Computed values

CaHgO2 (space group R-3m) by r²SCAN+rVV10 => electron effective mass for density of states calculations 0.92 m_e, smallest principal value of the conduction-band effective mass tensor 0.42 m_e, effective electron mass mn* in the direction of largest mass 0.90 m_e, splitting between the lowest and next conduction bands at the conduction band minimum 3.85 eV, valence-band DOS effective mass 2.76 m_e, lowest hole effective mass in any crystal direction 0.91 m_e
SiO2 with ATO topology at 340 K and 8 bar, krypton gas containing 20% xenon by VASP (PBE-D3) => selectivity S 16.4
BaNi2GeSi (space group Amm2) by r²SCAN+rVV10 => density 5.96 g/cc, atomization energy per atom 4.74 eV atom⁻¹, density of states at the Fermi level 0.323 per eV per atom
Sr2ScTaO6 (space group P21/c) by r2SCAN => formation enthalpy -3.50 eV atom⁻¹
PtHg2 (space group P4/mmm) by PBE => magnetic moment per atom 0.00 μ_B/atom
CdSb2O4 (space group C2/m), (100) surface by r²SCAN+rVV10 => ionisation potential from a semi-local functional 5.08 eV, EA (semi-local DFT) 2.32 eV
(103)-oriented ThRh2Si2 surface (space group I4/mmm) by r2SCAN => specific surface energy 1.57 J/m²
Pr2MgNi2 (space group P4/mbm) by r2SCAN => formation enthalpy -0.23 eV atom⁻¹
NiPdO4 (space group P2/m) by r²SCAN+rVV10 => calculated lowest direct bandgap 1.20 eV
GaAs, doped with 10^17.65 cm⁻³ Zn, grown at 800 °C with anion share 0.7 by our DFT code (r²SCAN) (remark: in holes, at the solubility limit) => doping limit in cm⁻³ (log10) 20.67
BaAuSi (space group P213) by PBEsol, for its lowest face => surface energy 0.74 J/m², work function 2.31 eV
ZrBe2 (space group P6/mmm) by PBEsol => average volume per atom 13.3 Å³ per atom
scheelite-type CsTcO4 (space group I41/a) by PBEsol => magnetic moment per atom 0.00 μ_B/atom
BaNiN (space group P42/mmc) by r²SCAN+rVV10 => magnetic moment per atom 0.05 μ_B/atom
(110)-oriented Mn3Ni4Sb3 surface (space group Imm2) by RPBE (remark: on the Ni side of (110), nearest to Mn and Ni) => dissociative adsorption barrier of gas-phase CO (RPBE) 0.74 eV, RPBE activation energy for CO* dissociation 2.18 eV, RPBE energy of the CO dissociation transition state relative to the gas-phase molecule and clean surface 0.74 eV, E_ads(dissociated CO, adjacent fragments, RPBE) -0.03 eV
Lu5Pd2Bi (space group I4/mcm) by r2SCAN => density 11.08 g/cc, energy relative to competing phases -4 meV/atom, atomization energy per atom 4.74 eV atom⁻¹, density of states at the Fermi level 0.51 per eV per atom